First-principles data

Au_6 on hydroxylated m-HfO2(-111) (2.3 terminal and 2.3 bridging OH groups per nm²), lowest flat-lying form by r2SCAN+rVV10 (remark: the flat form isn't level) => shortest Au-Au distance in the cluster 2.55 angstrom, d_min to surface O 2.17 angstrom, total Bader charge of the cluster -0.22 e, Hirshfeld net spin population N↑ − N↓ of the cluster 0.0 Bohr magnetons, adhesion energy from a single-point free-cluster reference at the supported geometry (positive if bound) 5.44 eV
RuAl(110)-supported Au_2 cluster (bare support), lowest heaped or upright form by DFT-PBEsol => shortest Au-Au distance in the cluster 2.50 angstrom, d_min to surface Ru 2.60 angstrom, total Bader charge of the cluster -0.61 e, Hirshfeld net spin population N↑ − N↓ of the cluster 0.0 Bohr magnetons, adhesion energy from a single-point free-cluster reference at the supported geometry (positive if bound) 3.13 eV